At the r2SCAN level, Cs₂H₄Pt in P4₂/mnm shows a non-SOC r2SCAN band gap of 3.61 eV.
At the r2SCAN level, ClNTl in Immm shows a non-SOC r2SCAN band gap of 3.29 eV.
According to r2SCAN, Sr3LaAs3 in P213 has a non-SOC r2SCAN band gap of 1.42 eV.
At the r2SCAN level, CsO₈P₂Sb in P3̄ shows a non-SOC r2SCAN band gap of 4.10 eV.
At the r2SCAN level, C11H13BrO2Se in Cc shows a non-SOC r2SCAN band gap of 2.96 eV.
At the r2SCAN level, C₁₀H₁₀O₄ in P1̄ shows a non-SOC r2SCAN band gap of 1.69 eV.
At the r2SCAN level, O₈PbRb₂Zr₃ in R3m shows a non-SOC r2SCAN band gap of 4.14 eV.
At the r2SCAN level, KLi2Bi3S6 in C2/m shows a non-SOC r2SCAN band gap of 1.60 eV.
According to r2SCAN, CdCsH₆Rh in P312 has a non-SOC r2SCAN band gap of 2.75 eV.
According to r2SCAN, C₁₇H₁₇ClIN₃O in Cc has a non-SOC r2SCAN band gap of 2.75 eV.
According to r2SCAN, N₂OZr₂ in P1 has a non-SOC r2SCAN band gap of 2.07 eV.
At the r2SCAN level, double perovskite AgAsBr₆Cs₂ shows a non-SOC r2SCAN band gap of 0.93 eV.
According to r2SCAN, BiGeKTe₃ in P3m1 has a non-SOC r2SCAN band gap of 1.24 eV.
According to r2SCAN, K₂O₁₉Si₈Zn₂ in C2 has a non-SOC r2SCAN band gap of 4.92 eV.
According to r2SCAN, AgCl₆LiTe in P3̄1c has a non-SOC r2SCAN band gap of 2.40 eV.
According to r2SCAN, AsBa₄OSb in I4mm has a non-SOC r2SCAN band gap of 0.96 eV.